1. Br2 Fr5 I3(110) surface (#12), 20.3 Å thin film: PBEsol VBM depth below vacuum 5.1 eV
2. Ba2 Pd1 Pt1(010) surface (#11), 6.9 Å thin film: HSE06 VBM depth below vacuum 2.6 eV
3. LiGaSi2O6 (C2/c), (001) surface, 9.9 Å film: r²SCAN+D4 VBM depth below vacuum 6.6 eV
4. Ag1 Se2 Y1(001) surface (#19), 20.4 Å thin film: HSE06 VBM depth below vacuum 6.4 eV
5. B2 C8 Cu1 N8, phosphorus replacing nitrogen (site 1 of 3) in a sheet, substitution level 1/8: LDA (remark: doubtful) VBM depth below vacuum 6.9 eV
6. Hg1 S2 Zn1, (100)-cut slab, thickness: approx. 10 Å, indexing: ordered cell, substitution: Se for outermost S: r²SCAN-L VBM depth below vacuum 5.7 eV
7. Ba2 Se1 Te1(110) surface (#123), 10.1 Å thin film: TASK VBM depth below vacuum 4.4 eV
8. Cd2 Hg1 S2 Se1(100) surface (#36), 18.9 Å thin film: vdW-DF3-opt2 VBM depth below vacuum 5.8 eV